Simulation summary

Formula  Space group  System  Functional  Remark  Work function Φ [eV]
tetragonal AuCu₄(110) surface  I4/m, tetragonal  16.5 Å film  HISS  -  4.16
orthorhombic C₂Hf₃N₃Ti₂(010) surface  Imm2, orthorhombic  4.5 Å film  PBEsol  -  2.64
orthorhombic AlNb₅(010) surface  Cmmm, orthorhombic  13.6 Å film  r²SCAN+SOC  -  4.78
CaCu2GaGe  Imm2  (010) surface, 12.2 Å film  PBEsol  -  3.76
monoclinic MoSe₂Te₂V  Pm, monoclinic  2D sheet, 2 layers  v2-sregTM  doubtful  5.25
tetragonal AgHfPd₂(110) surface  P4/mmm, tetragonal  9.6 Å film  PBEsol  -  4.46
Ca₃La₄  -  (101) slab, about 11 Å thick ({771} on the underlying cubic axes), with Ba for the outermost Ca  PBEsol  -  2.70
orthorhombic HfMoO₄(100) surface  Cmmm, orthorhombic  13.4 Å film  r2SCAN  -  5.20
hexagonal Ni₂W(10-10) surface  P6/mmm, hexagonal  7.0 Å film  HISS  -  4.99
silicon phosphide (SiP)  -  neutral Si vacancy (VSi) in a sheet, 64-atom cell  r²SCAN+D3(BJ)  -  5.79
orthorhombic lithium tantalate (LiTaO₃)  Cmcm, orthorhombic  (010) slab, 15.1 Å film  SCAN  -  5.55
Li2HgHF6  C2/m  (100) surface, 5.6 Å film  HSE03+SOC  -  8.22
Hf3ZrBi2P2  P3m1  (11-20) surface, 3.8 Å film  HSEsol  -  4.48
tetragonal GaPtV(110) surface  I4mm, tetragonal  7.8 Å film  HSE06  -  4.39
tetragonal AlTi₂W(110) surface  P4/mmm, tetragonal  9.1 Å film  rMS-RPBEl  -  4.47
AuCu3Al2  I41/amd  (001) surface, 23.0 Å film  BEEF-vdW  -  4.73
orthorhombic Co₂Fe₅Mn(010) surface  Cmm2, orthorhombic  3.9 Å film  HSE06  doubtful  4.73
rhombohedral CuRh₂Sc₄Zn(10-10) surface  R-3m, rhombohedral  5.3 Å film  HSE06  -  3.35
monoclinic Al₃Cu₈(100) surface  C2/m, monoclinic  4.0 Å film  LDA  -  4.74
tetragonal AsLaRu₂Si(100) surface  I4mm, tetragonal  12.6 Å film  PBEsol  -  4.10
orthorhombic Co₂NiPt₆(010) surface  Fmmm, orthorhombic  16.8 Å film  BEEF-vdW  -  5.61
cubic AlMnNiRu(110) surface  F-43m, cubic  4.1 Å film  PBEsol  -  4.72
orthorhombic HfIn₆Zr₅(001) surface  Immm, orthorhombic  13.2 Å film  r2SCAN  -  3.92
VMo2  C2/m  (001) surface, 17.4 Å film  PBEsol  -  4.66
rhombohedral LaO₂Y(10-10) surface  R-3m, rhombohedral  11.0 Å film  r²SCAN+D3(BJ)-ATM  -  2.63
orthorhombic RuSiTi(100) surface  Pnma, orthorhombic  9.0 Å film  HISS  -  4.82
MgYPt2Si2  P-3m1  (11-20) surface, 6.3 Å film  v2-sregTM  -  4.28
hexagonal AlTi₂(10-10) surface  P6₃/mmc, hexagonal  11.7 Å film  HSE06  -  3.97
VMo3  Fm-3m  (110) surface, 4.4 Å film  LDA  -  5.03
tetragonal ordered PdGe₀.₅Si₀.₅(110) surface  P4mm, tetragonal  19.3 Å film  PBEsol  -  4.72
hexagonal As₂MnSc₆(10-10) surface  P-62m, hexagonal  12.5 Å film  r²SCAN+rVV10  -  3.09
CsCl-type TcV(110) surface  -  6.3 Å film  HSE06  -  4.81